Calculated properties

r2SCAN+U+rVV10 predicts that Tl$_2$MnBr$_4$ [P2$_1$/m] has a conduction-band effective mass of 0.58 mₑ.
r2SCAN gives La$_2$Ni$_2$Ge$_3$ [Cmcm] a Ge 4s orbital occupancy per atom of 1.4, an occupied Ge 4s band center relative to the Fermi level of -8.62 eV, a Ge 4p orbital occupancy per atom of 2.9 and an occupied Ge 4p band center relative to the Fermi level of -2.80 eV.
r2SCAN predicts that Au$_6$Zn [P4/mmm] has an imaginary part of the interband dielectric function at 0.5 eV of 75, an imaginary part of the interband dielectric function at 0.75 eV of 60, an imaginary part of the interband dielectric function at 1 eV of 37, an imaginary part of the interband dielectric function at 1.25 eV of 34, an imaginary part of the interband dielectric function at 1.5 eV of 17 and an imaginary part of the interband dielectric function at 2 eV of 7.1.
r2SCAN gives RuIrZnGa [F-43m] a Ga 4s orbital occupancy per atom of 1.2, an occupied Ga 4s band center relative to the Fermi level of -7.44 eV, a Ga 4p orbital occupancy per atom of 2.4 and an occupied Ga 4p band center relative to the Fermi level of -4.09 eV.
r2SCAN gives Ba$_4$PtCu$_3$ [Pmm2] a dip position in the reflection spectrum of 480 nm and a dip reflectivity R$_{dip}$ of 41 %.
r2SCAN gives La3CoSn [P-1] an elastic stiffness C44 of 13.2 GPa, an elastic stiffness C55 of 21.1 GPa, an elastic stiffness C66 of 19.8 GPa, an elastic stiffness C14 of 7.4 GPa, an elastic stiffness C15 of 0.0 GPa and an elastic stiffness C16 of 5.1 GPa.
r2SCAN gives Sr$_6$GaSi$_2$ [Immm] a net spin moment of 0.18 μB per atom.
r2SCAN gives TmPt2Sn [P63/mmc] an imaginary part of the interband dielectric function at 3 eV of 9.7 and an imaginary part of the interband dielectric function at 5 eV of 8.6.